crystal; symmetry; functional; result
Ag2ZnTeI2; P3m1; r²SCAN+rVV10; formation energy -0.32 eV/atom
In2TeBr; R-3m; r²SCAN; "density 5.57 g/cm³; energy above competing phases 154 meV/atom; cohesive energy 2.57 eV/atom; states at Fermi level 0.51 per eV per atom"
LuPdAs; P-62m; r²SCAN; volume 18.4 Å³/atom
RbSbB2O6; Cc; G0W0 from r²SCAN (with r²SCAN's spin-orbit coupling added); "computed least direct gap by G0W0 with spin-orbit coupling 6.31 eV; computed excess of the least direct gap over the band gap by G0W0 with spin-orbit coupling 0.28 eV"